Relaxed structures from a DFT study of interstitial Zn near the interface of amorphous Al2O3 on amorphous InGaZn4O7

They can include metastable forms and reference structures, such as a clean host or a free molecule. Learned potentials proposed many of the starting structures, and made any amorphous part.

A periodic cell (Al52Ga11In11O155Zn45, charge +1, net moment 1 μB), relaxed in HSE06:
274
Lattice="11 0 0 0 11 0 0 0 25.5228" pbc="T T T"
Zn 3.517 4.417 0.003
Zn 0.524 1.38 0.14
O 5.526 3.955 0.119
O 8.425 7.639 0.133
Zn 10.356 7.839 0.139
Ga 6.617 0.461 0.444
Al 10.652 4.588 0.365
Zn 5.078 8.588 0.388
In 7.372 5.681 0.546
Zn 2.139 7.046 0.53
O 6.973 9.689 0.58
O 3.217 8.9 0.78
Zn 8.528 2.348 1.38
O 2.98 5.575 1.429
O 6 7.111 1.438
O 3.856 1.847 1.599
O 10.36 1.624 1.749
O 7.684 4.043 2.026
O 6.761 1.344 2.055
In 7.763 8.349 2.087
In 5.57 3.15 2.202
O 10.833 4.482 2.154
O 1.083 7.578 2.205
Zn 4.445 6.426 2.434
Zn 10.655 10.93 2.595
Zn 1.397 5.652 2.682
O 8.92 6.706 2.721
Zn 2.556 8.993 2.675
O 9.491 9.448 2.888
O 1.594 10.732 2.947
Ga 3.029 1.028 3.036
Zn 0.287 2.772 3.174
O 4.829 4.785 3.372
Zn 10.537 7.777 3.387
Zn 6.062 0.271 3.547
In 8.989 4.832 3.597
O 6.943 9.439 3.623
O 3.829 7.805 3.688
O 4.177 10.742 3.682
O 2.085 2.42 3.833
O 4.988 2.28 4.126
Zn 5.446 8.511 4.546
Ga 8.606 10.172 4.489
O 1.891 5.43 4.585
O 10.188 0.303 4.693
O 10.229 3.4 4.747
In 3.36 3.809 4.773
Zn 5.922 5.352 4.87
O 0.862 8.448 4.854
Zn 0.959 10.429 4.894
O 7.418 0.557 5.085
O 7.529 4.231 5.058
Zn 2.551 7.295 5.104
O 9.768 6.338 5.312
O 6.55 7.04 5.374
Zn 4.153 0.068 5.616
In 6.314 2.517 5.688
Zn 9.565 1.717 5.911
Ga 8.218 7.264 5.944
O 8.917 8.98 5.896
In 0.297 4.804 5.984
O 5.325 9.594 6.114
O 2.284 0.076 6.167
O 4.859 4.276 6.19
In 10.793 7.998 6.584
O 1.932 3.567 6.715
O 3.239 7.841 6.846
Zn 6.709 10.804 6.822
O 5.19 1.228 6.89
Zn 8.202 4.246 6.876
Zn 1.632 1.656 6.978
O 7.968 2.222 7.07
O 0.833 6.329 7.42
Zn 2.466 9.553 7.475
O 10.786 1.471 7.568
O 9.895 4.434 7.659
Zn 5.038 8.572 7.696
O 8.729 7.159 7.815
Zn 5.029 5.126 7.914
O 0.612 9.291 7.887
Zn 2.561 6.784 8.292
O 6.86 4.399 8.367
O 6.754 9.884 8.548
Zn 4.273 1.019 8.55
Ga 2.234 3.806 8.554
O 5.559 6.934 8.576
Zn 0.084 10.913 8.684
Zn 7.079 2.473 8.803
Zn 10.235 2.87 8.775
O 3.858 10.1 8.794
O 2.66 2.044 8.905
Zn 10.558 5.826 8.856
Zn 7.392 6.113 8.955
O 3.411 5.082 9.078
In 8.385 8.793 9.11
O 0.703 3.994 9.597
O 9.537 10.338 9.776
O 5.733 1.528 9.873
O 2.598 7.628 10.006
O 8.736 2.33 10.083
O 1.263 0.006 10.276
Zn 5.846 10.4 10.277
O 10.573 6.994 10.36
O 7.601 7.354 10.447
Zn 5.503 7.376 10.457
In 2.917 9.633 10.677
Ga 8.691 0.598 10.886
In 2.169 1.759 11.007
Ga 1.21 7.264 11.122
Zn 3.54 5.174 11.21
O 4.869 8.992 11.304
Ga 5.374 2.485 11.409
O 6.592 3.91 11.422
Zn 10.86 10.052 11.434
O 3.712 3.243 11.52
Ga 8.363 3.558 11.47
Zn 0.47 4.444 11.505
O 7.269 10.721 11.521
O 9.558 4.891 11.732
Zn 9.043 7.064 11.73
O 3.589 0.383 11.762
O 4.991 6.23 11.982
O 1.262 8.854 12.033
O 1.785 5.784 12.137
O 9.966 0.589 12.167
O 0.807 2.704 12.275
O 9.477 8.77 12.638
Zn 6.454 5.348 12.854
O 8.44 2.53 13.023
Zn 4.771 7.937 13.036
Zn 7.821 9.694 13.07
O 5.623 1.661 13.153
Ga 10.26 2.057 13.259
Al 4.147 0.534 13.408
O 8.043 6.305 13.571
Zn 0.087 8.622 13.7
Zn 9.707 5.376 13.78
O 3.04 7.571 13.911
Zn 4.319 3.259 14.115
Al 2.06 6.09 14.07
O 6.419 8.407 14.097
Ga 7.056 2.376 14.227
Zn 1.638 2.678 14.211
O 0.244 6.701 14.226
O 3.22 1.632 14.306
O 2.746 4.43 14.277
O 4.262 9.993 14.336
O 10.465 3.773 14.39
O 6.206 4.08 14.372
O 0.207 1.312 14.572
O 7.228 10.733 14.643
O 1.269 9.677 14.863
Al 7.597 7.354 14.976
Al 2.88 8.952 14.982
Al 5.824 9.811 15.275
Al 0.375 0.008 15.641
O 9.081 7.825 15.84
O 7.79 1.911 15.853
O 4.334 5.695 16.021
O 1.824 6.033 15.993
O 9.712 10.426 15.991
Al 8.137 0.206 16.053
Al 10.746 3.783 16.115
Al 5.894 4.804 16.085
Al 0.188 6.738 16.063
O 4.596 3.247 16.179
Al 2.962 4.441 16.175
O 6.791 6.411 16.191
O 1.479 3.268 16.276
O 5.331 0.176 16.574
O 10.113 5.436 16.585
O 3.193 8.435 16.618
O 6.408 8.926 16.698
O 7.387 4.198 17.006
Al 9.729 8.965 16.995
Al 4.836 1.792 17.146
O 0.341 8.215 17.073
O 0.885 0.544 17.15
O 9.834 2.91 17.268
Al 3.498 6.498 17.416
Al 1.604 2.017 17.568
Al 7.944 2.581 17.578
Al 8.575 5.373 17.563
O 7.728 0.01 17.774
Al 6.412 7.467 17.782
O 3.05 4.735 17.945
Al 1.926 8.664 17.856
O 3.274 1.539 17.951
Al 6.073 10.255 17.998
O 6.161 2.359 18.233
O 5.024 6.545 18.416
O 7.78 6.613 18.549
O 2.411 7.199 18.633
O 9.47 9.431 18.684
O 2.229 10.039 18.866
O 1.078 2.962 18.95
O 8.779 1.91 19.109
Al 10.188 3.084 19.12
O 9.161 4.59 19.115
O 5.933 8.816 19.057
O 5.082 0.146 19.336
Al 8.931 0.145 19.264
Al 3.321 0.358 19.274
Al 2.494 4.206 19.51
Al 5.723 3.099 19.752
O 3.924 3.099 20.097
O 6.438 4.696 20.062
O 1.106 5.314 20.073
Al 5.168 5.926 20.06
O 0.716 8.423 20.144
Al 9.992 8.516 20.08
Al 8.159 5.639 20.157
O 10.655 0.253 20.267
Al 2.001 6.972 20.338
Al 1.171 10.156 20.427
O 9.302 7.016 20.474
O 3.545 5.573 20.616
Al 5.002 8.639 20.552
O 7.742 10.788 20.57
O 2.424 0.439 20.806
Al 6.094 0.336 20.883
O 10.495 3.032 20.954
O 3.286 8.325 20.978
O 5.871 2.057 21.167
O 5.832 7.157 21.154
Al 0.54 4.367 21.415
Al 10.716 1.428 21.671
O 9.532 9.188 21.673
O 5.274 9.968 21.653
Al 4.196 2.605 21.835
O 2.163 3.756 22.004
O 8.378 5.54 22.021
O 1.806 6.652 22.139
Al 9.015 7.282 22.202
Al 8.373 10.454 22.244
O 0.926 10.083 22.364
O 9.217 1.093 22.533
Al 3.259 5.327 22.48
Al 2.308 0.318 22.607
O 3.924 1.129 22.783
O 4.671 4.062 22.769
Al 2.959 8.048 22.758
O 1.029 1.634 22.928
O 6.811 0.3 22.982
O 10.779 4.811 22.963
Al 5.946 7.21 23.027
O 7.599 7.946 22.958
O 4.195 6.802 23.123
Al 8.954 4.563 23.332
O 10.414 7.484 23.317
Al 10.587 9.322 23.344
O 7.539 3.365 23.363
Al 5.025 10.53 23.373
Al 7.869 1.646 23.523
O 3.234 9.81 23.466
Al 1.616 3.286 23.746
Al 0.845 6.34 23.679
Al 6.006 4.192 23.912
O 8.92 9.907 23.917
O 2.25 5.082 24.05
O 6.508 5.85 24.099
O 5.725 8.829 24.086
O 1.953 7.823 24.263
Al 7.625 8.852 24.535
O 3.013 2.755 24.702
O 5.013 0.382 25.048
Al 2.095 9.542 24.994
O 0.392 3.207 25.094
O 9.045 4.719 25.116
O 0.263 9.49 25.065
O 7.97 1.471 25.247
O 2.106 0.324 25.356
O 0.316 6.149 25.444
Al 3.565 1.324 25.466

A periodic cell (Al104Ga22In22O310Zn89, charge +2), relaxed in HSE06:
547
Lattice="11 11 0 -11 11 0 0 0 25.5228" pbc="T T T"
Zn 3.535 4.402 0.002
Al 3.608 12.33 0.043
Zn 3.553 15.374 0.04
Zn 0.548 1.354 0.103
O -2.468 7.716 0.141
O -5.509 14.881 0.116
Zn 0.551 12.343 0.174
O 5.52 14.914 0.176
O -2.466 18.714 0.177
Al -0.319 4.587 0.349
Al -0.32 15.574 0.332
Zn 2.226 6.992 0.414
Zn -0.506 7.886 0.353
Zn -5.913 8.599 0.354
Zn 5.101 8.61 0.384
Ga -4.353 11.483 0.425
Zn 2.212 17.966 0.385
Zn -0.501 18.873 0.414
Ga 6.637 11.471 0.488
In -3.471 5.776 0.632
O -3.999 9.714 0.554
O 6.995 9.699 0.582
In -3.468 16.791 0.604
O -7.796 8.835 0.747
O 3.217 8.847 0.785
O 3.02 5.602 1.431
O -5 7.154 1.425
O 6.032 7.156 1.449
Zn -2.415 13.336 1.367
Zn 8.576 13.311 1.375
O 2.947 16.576 1.432
O -7.093 12.842 1.585
O -0.591 1.587 1.742
O 3.929 12.869 1.698
O -0.596 12.585 1.814
O -4.183 12.364 2.041
O -3.283 15.021 2.004
O -3.251 4.003 2.052
O -0.134 4.479 2.139
O 0.928 7.595 2.115
In -3.237 8.409 2.062
In 7.748 8.418 2.12
O 6.853 12.345 2.081
O -0.174 15.467 2.129
O 0.886 18.594 2.1
In -5.374 14.175 2.165
In 5.693 14.175 2.287
Zn 4.482 6.476 2.437
Zn 4.439 17.455 2.362
Zn 1.393 5.681 2.591
O -2.264 6.609 2.567
Zn -8.583 8.908 2.585
Zn 2.427 8.916 2.628
Zn 10.694 10.898 2.611
Zn 1.335 16.696 2.607
O -2.19 17.635 2.618
Zn -0.334 10.907 2.717
O -1.49 9.386 2.919
O -9.352 10.698 2.92
O -1.459 20.387 2.911
O 1.644 10.699 3.041
Ga -7.946 11.99 2.974
Zn 0.307 2.751 3.141
Ga 3.043 11.989 3.067
Zn 0.318 13.794 3.179
O -6.114 15.819 3.348
O 4.766 15.815 3.339
Zn -0.522 7.695 3.479
Zn -0.536 18.692 3.501
In -2.038 4.817 3.614
O -7.255 7.819 3.617
O -4.081 9.485 3.588
Zn -4.854 11.361 3.564
In -2.031 15.81 3.585
O 3.847 7.9 3.658
O 7.003 9.548 3.671
O -6.736 10.79 3.681
O 2.134 2.419 3.772
Zn 6.268 11.615 3.836
O 2.144 13.441 3.846
O 4.356 11.022 3.858
O -5.923 13.307 4.124
O 5.658 13.517 4.339
Zn -5.708 8.743 4.41
O 2.004 5.461 4.472
Zn 5.449 8.705 4.537
Ga -2.42 10.044 4.547
Ga 8.707 10.135 4.516
O 1.789 16.467 4.528
O 10.317 11.282 4.649
O -0.783 3.393 4.711
In 3.423 3.808 4.686
O -0.787 14.386 4.726
In 3.286 14.919 4.733
Zn -5.238 5.59 4.811
O -0.817 11.186 4.771
O 0.892 19.441 4.835
O 0.899 8.407 4.867
Zn -9.933 10.427 4.906
Zn -5.072 16.453 4.873
O -1.019 6.308 5.034
Zn 0.985 10.361 5.024
Zn 2.606 7.348 5.083
O -3.491 15.284 5.057
Zn 2.54 18.288 5.088
O -3.54 11.479 5.182
O -1.256 17.343 5.2
O -3.392 4.989 5.26
O 7.714 11.511 5.281
O 6.583 7.135 5.369
O -4.689 7.273 5.516
Zn -6.825 11.268 5.579
In 0.415 4.824 5.739
O -2.149 8.645 5.722
In -4.67 13.578 5.728
Ga -2.893 6.844 5.848
Zn 4.23 11.28 5.758
Zn -1.539 1.628 5.86
Zn -1.496 12.631 5.921
O -1.946 19.942 5.907
In 0.233 15.845 5.966
Ga -2.747 18.283 5.988
O -5.88 9.649 6.125
O -6.154 15.33 6.148
O 4.634 15.576 6.108
O 5.298 9.688 6.167
O 2.327 11.132 6.213
O -8.653 11.158 6.154
In 6.448 14.143 6.169
In -0.317 7.887 6.54
O 1.895 3.58 6.631
In -0.116 19.15 6.643
O 1.829 14.597 6.728
O -7.725 7.753 6.821
O 3.188 7.793 6.867
Zn -4.397 10.723 6.854
Zn 6.742 10.892 6.867
O -5.776 12.296 6.923
Zn -2.818 15.293 6.865
Zn 1.558 1.665 6.976
O 5.327 12.402 6.999
Zn 1.573 12.666 7.014
O -3.019 13.291 7.062
Zn -5.708 8.039 7.168
O 8.167 13.354 7.172
O 0.603 6.141 7.411
O 0.749 17.396 7.395
Zn 2.453 9.54 7.471
Zn -8.206 9.604 7.464
O -0.258 1.531 7.575
O -0.272 12.438 7.573
O -1.134 15.463 7.637
O -2.254 6.919 7.67
Zn 5.037 8.611 7.715
O 0.552 9.31 7.675
O 0.861 20.446 7.805
Zn 4.942 5.16 7.894
O -2.304 18.185 7.857
Zn 4.757 16.09 7.979
Zn 2.387 6.74 8.249
O 6.326 15.026 8.174
O -4.202 15.424 8.308
Zn 2.463 17.85 8.296
Zn -1.327 2.86 8.505
Ga 2.09 3.836 8.5
O -5.351 6.751 8.53
O -4.16 9.714 8.456
O 6.718 9.861 8.542
O 5.517 6.944 8.568
Zn 4.252 12.044 8.562
Zn -6.761 12.159 8.572
Ga 2.105 14.81 8.575
Zn 0.011 10.832 8.658
Zn -10.874 10.957 8.697
Zn -0.848 13.854 8.744
Zn -3.617 5.636 8.794
O 3.816 10.116 8.792
Zn 6.984 13.333 8.822
Zn -3.959 13.515 8.789
Zn -0.523 16.862 8.84
O -7.089 10.28 8.932
O -8.425 13.096 8.875
O 2.616 13.062 8.892
Zn -3.663 17.118 8.926
O 3.319 5.084 9.019
Zn -0.637 5.716 8.98
In -2.608 8.525 9.059
O 3.202 16.131 9.137
O -2.122 4.484 9.316
In 8.289 8.8 9.287
O 0.554 4.076 9.453
O 0.577 14.973 9.592
O -1.531 10.193 9.709
O 9.608 10.265 9.765
O -5.271 12.57 9.838
O 2.468 7.644 9.922
O 5.661 12.393 9.965
O -2.315 13.285 10.046
O 2.512 18.695 9.975
Zn -5.222 10.249 10.075
O 8.567 13.082 10.1
O 1.213 10.972 10.223
O -0.513 7.155 10.276
Zn 5.748 10.371 10.299
O -9.756 11.011 10.324
O -3.408 7.143 10.375
Zn -5.42 7.295 10.394
O -0.455 17.973 10.364
Zn 5.45 7.329 10.458
O -3.443 18.25 10.483
In -8.08 9.637 10.704
In 2.848 9.6 10.674
Ga -2.392 11.493 10.772
Ga 8.657 11.466 10.922
In -8.829 12.745 10.998
In 2.156 12.708 10.996
Ga -2.547 3.72 11.103
Ga 1.12 7.26 11.085
Ga 1.182 18.267 11.128
Zn 3.487 5.144 11.196
O -6.14 8.885 11.255
O 4.785 8.933 11.29
O 6.627 14.926 11.332
Zn 3.512 16.139 11.252
Zn 0.445 4.407 11.408
Zn -0.225 9.982 11.387
O 7.345 10.319 11.369
O -3.842 10.668 11.412
Ga -5.636 13.447 11.409
Ga 5.413 13.52 11.401
O -4.414 14.877 11.418
O -7.301 14.221 11.476
O 3.712 14.206 11.492
Ga -2.652 14.489 11.47
Zn 0.441 15.425 11.504
Zn -0.124 21.054 11.472
Zn -1.998 7.016 11.724
O -1.474 15.842 11.729
O -1.371 4.96 11.837
O 3.516 11.318 11.784
O -7.417 11.376 11.782
Zn -1.973 17.976 11.755
O -6.012 6.177 11.951
O 4.956 6.178 11.969
O 1.21 8.838 12.022
O -1.097 11.574 12.042
O 1.741 5.777 12.073
O 1.755 16.77 12.122
O 1.256 19.839 12.062
O 0.751 2.676 12.198
O 0.797 13.672 12.241
O 9.848 11.464 12.281
O -1.587 8.761 12.619
O -1.521 19.657 12.662
Zn -4.504 5.314 12.787
Zn -4.563 16.313 12.843
O -2.537 2.65 12.88
Zn -6.235 7.878 12.99
Zn 4.749 7.891 13.035
Zn -3.273 9.679 12.995
O -2.562 13.495 13.034
Zn 7.839 9.587 13.094
O 5.667 12.623 13.102
Ga -0.794 2.053 13.206
O -5.391 12.65 13.159
Ga -0.748 12.983 13.196
Al -6.875 11.534 13.425
Al 4.158 11.519 13.394
O -2.978 6.29 13.583
O -2.97 17.243 13.591
Zn 0.028 8.608 13.686
Zn 0.08 19.587 13.72
Zn -1.32 5.322 13.79
Zn -1.307 16.317 13.803
O 3.017 7.547 13.887
O 3.039 18.545 13.902
Al 2.019 6.079 14.041
O 6.385 8.334 14.108
O -4.607 8.393 14.085
Ga 7.132 13.427 14.119
Zn -6.692 14.251 14.133
Zn 4.336 14.252 14.107
Al 2.052 17.07 14.069
Zn 1.591 2.695 14.176
O 2.738 4.432 14.245
O 0.226 6.699 14.212
Ga -3.953 13.351 14.231
Zn 1.633 13.655 14.19
O 0.239 17.658 14.231
O -6.755 9.992 14.343
O 4.256 9.974 14.327
O -7.812 12.649 14.292
O 3.245 12.638 14.282
O 6.198 15.073 14.334
O 2.748 15.415 14.258
O -0.491 3.753 14.402
O -0.514 14.72 14.378
O -4.8 15.058 14.374
O 0.204 1.292 14.495
O 0.229 12.234 14.479
O -3.785 10.72 14.616
O 7.231 10.651 14.621
O 1.25 9.632 14.851
O 1.268 20.653 14.861
Al -3.414 7.347 14.966
Al -8.12 8.929 14.972
Al 2.867 8.927 14.961
Al -3.411 18.311 14.985
Al -5.187 9.796 15.26
Al 5.813 9.77 15.271
Al -10.621 11.014 15.596
Al 0.375 10.979 15.61
O -1.924 7.819 15.832
O -3.209 12.887 15.849
O 7.808 12.895 15.771
O -1.931 18.813 15.841
O 4.339 5.688 16.02
O 1.804 6.01 15.968
Al 0.175 6.732 16.043
O -1.29 10.415 15.979
O 9.723 10.415 15.965
Al -2.872 11.179 16.033
Al 8.143 11.189 16
O 4.34 16.683 16.014
O 1.827 17.008 15.993
Al -0.235 3.786 16.119
Al -0.248 14.757 16.105
Al -5.108 15.776 16.091
Al 5.902 15.792 16.058
Al 0.191 17.708 16.065
Al 2.945 4.455 16.161
O -4.21 6.402 16.192
O -6.399 14.237 16.186
O 4.602 14.239 16.166
Al 2.972 15.426 16.163
O -4.191 17.373 16.219
O 1.494 3.263 16.272
O 1.488 14.245 16.256
O -0.887 5.429 16.587
O -7.805 8.413 16.611
O 3.193 8.414 16.599
O -5.663 11.168 16.569
O 5.34 11.155 16.56
O -0.896 16.407 16.567
O -4.592 8.917 16.688
O 6.394 8.898 16.703
O -3.599 4.177 16.972
Al -1.268 8.954 16.986
O -3.609 15.164 17.008
Al -1.262 19.959 16.978
O 0.341 8.199 17.07
O -10.104 11.545 17.106
O 0.903 11.533 17.105
Al 4.85 12.777 17.119
O 0.34 19.187 17.071
Al -6.157 12.78 17.152
O -1.157 2.896 17.251
O -1.15 13.879 17.26
Al 3.525 6.493 17.426
Al 3.509 17.483 17.414
Al 1.621 12.998 17.548
Al 7.963 13.552 17.529
Al 1.617 2.007 17.553
Al -2.425 5.356 17.554
Al -3.043 13.55 17.576
Al -2.434 16.355 17.553
O 7.743 11.008 17.734
Al -4.58 7.453 17.776
Al 6.429 7.454 17.798
Al 1.93 8.65 17.841
O -3.264 11 17.764
Al 1.927 19.645 17.847
O 3.056 4.737 17.938
O 3.291 12.527 17.937
O 3.064 15.717 17.937
Al -4.918 10.241 17.988
Al 6.09 10.242 17.987
O -7.719 12.528 17.959
O -4.831 13.34 18.242
O 6.178 13.342 18.204
O -5.971 6.542 18.423
O 5.04 6.54 18.434
O -3.214 6.598 18.544
O 2.432 7.197 18.632
O -3.206 17.595 18.558
O 2.415 18.182 18.629
O -1.517 9.424 18.677
O -1.516 20.425 18.673
O 2.233 10.03 18.846
O 1.087 2.954 18.937
O -8.783 10.026 18.855
O 1.098 13.94 18.935
Al -0.806 3.073 19.107
O -1.831 4.577 19.106
O -5.041 8.806 19.057
O 5.969 8.812 19.072
O -2.203 12.896 19.108
O 8.79 12.897 19.085
Al -0.792 14.069 19.113
O -1.824 15.572 19.104
Al 8.941 11.136 19.244
O -5.915 11.127 19.326
Al -2.054 11.133 19.255
O 5.097 11.134 19.328
Al -7.678 11.332 19.267
Al 3.337 11.341 19.255
Al 2.505 4.197 19.499
Al 2.517 15.182 19.5
Al 5.748 14.089 19.724
Al -5.268 14.098 19.751
O -4.544 4.687 20.05
O 1.128 5.307 20.072
Al -5.812 5.919 20.067
Al 5.192 5.927 20.082
O 0.732 8.409 20.138
Al -0.993 8.502 20.069
O -7.065 14.107 20.107
O 3.952 14.092 20.101
O -4.546 15.689 20.068
O 1.134 16.285 20.072
Al -0.999 19.503 20.072
Al -2.827 5.627 20.151
Al -2.818 16.622 20.154
O 0.727 19.406 20.155
Al 2.023 6.965 20.336
O -0.324 11.242 20.262
O 10.667 11.244 20.268
Al 2.021 17.947 20.335
Al -9.826 10.139 20.433
Al 1.187 10.14 20.418
O -1.681 7.001 20.463
O -1.677 17.998 20.467
O 3.565 5.58 20.628
Al -5.966 8.627 20.556
Al 5.033 8.638 20.566
O -3.245 10.792 20.562
O 7.757 10.794 20.559
O 3.571 16.556 20.628
O -8.561 11.412 20.805
O 2.443 11.424 20.787
O -0.486 3.028 20.942
Al -4.896 11.334 20.862
Al 6.109 11.335 20.874
O -0.466 14.018 20.948
O -7.688 8.308 20.97
O 3.308 8.333 20.98
O 5.913 13.061 21.15
O -5.145 7.144 21.171
O 5.853 7.156 21.183
O -5.12 13.052 21.166
Al 0.554 4.362 21.41
Al 0.574 15.35 21.423
O -5.705 9.97 21.645
Al -0.272 1.426 21.665
O -1.463 9.181 21.653
O 5.293 9.973 21.66
Al -0.251 12.415 21.668
O -1.48 20.177 21.657
Al -6.781 13.617 21.848
Al 4.261 13.615 21.841
O 2.177 3.762 22.018
O -2.616 5.537 22.021
O 2.189 14.745 22.034
O -2.624 16.539 22.021
O 1.83 6.649 22.138
O 1.835 17.619 22.135
Al -1.966 7.282 22.19
Al -2.594 10.468 22.227
Al 8.402 10.472 22.232
Al -1.975 18.285 22.192
O -10.066 10.072 22.379
O 0.954 10.065 22.354
Al 3.276 5.336 22.49
O -1.764 12.111 22.515
O 9.224 12.114 22.524
Al 3.283 16.314 22.501
Al -8.677 11.312 22.601
Al 2.35 11.312 22.576
Al -8.017 8.039 22.739
Al 2.974 8.063 22.751
O -7.067 12.137 22.79
O 3.963 12.133 22.763
O -6.302 15.076 22.791
O 4.709 15.061 22.814
O 1.041 1.627 22.926
O 1.066 12.605 22.938
O -0.209 4.803 22.962
O -3.371 7.929 22.979
O 7.628 7.92 23.007
O -4.164 11.302 22.985
O 6.828 11.308 22.983
O -0.211 15.799 22.96
O -6.783 6.8 23.147
O 4.209 6.818 23.148
Al -5.023 7.197 23.057
Al 5.966 7.214 23.069
Al -2.044 4.572 23.34
O -0.562 7.482 23.284
Al -2.037 15.568 23.326
O -0.568 18.474 23.276
Al -0.384 9.303 23.355
Al -5.944 10.528 23.363
Al 5.058 10.555 23.382
O -3.45 14.373 23.375
O 7.551 14.374 23.399
Al -0.397 20.29 23.374
O -7.738 9.806 23.457
O 3.251 9.84 23.489
Al -3.108 12.655 23.512
Al 7.881 12.652 23.53
Al 1.616 3.29 23.74
Al 0.833 6.35 23.659
Al 0.822 17.339 23.651
Al 1.65 14.256 23.764
O -2.04 9.927 23.894
O 8.952 9.927 23.903
Al -4.971 15.206 23.957
Al 6.032 15.205 23.994
O 2.267 5.097 24.064
O -5.245 8.838 24.076
O 5.75 8.85 24.093
O 2.277 16.072 24.08
O -4.46 5.864 24.186
O 1.95 7.854 24.237
O -4.478 16.864 24.188
O 1.941 18.838 24.213
Al -3.315 8.867 24.527
Al 7.686 8.866 24.553
O -8.005 13.752 24.709
O 3.018 13.716 24.754
Al -8.89 9.54 24.968
Al 2.12 9.561 25.006
O -5.958 11.383 25.041
O 0.392 3.191 25.086
O -1.927 4.73 25.125
O 0.294 9.524 25.073
O 5.035 11.395 25.082
O 0.4 14.164 25.097
O -1.928 15.717 25.109
O 0.287 20.497 25.089
O -2.981 12.474 25.237
O 7.995 12.454 25.249
O 0.347 6.148 25.432
O -8.851 11.312 25.366
Al -7.401 12.332 25.445
O 0.337 17.136 25.421
O 2.161 11.307 25.518
